compound	space group	system	method	median speed of the phonons responsible for heat conduction along the easiest heat-flow direction [km s⁻¹]	median lifetime of the phonons responsible for heat conduction along the easiest heat-flow direction [ps]
K2MnTe2	Ibam	at 300 K	r²SCAN+rVV10	1.3	9.2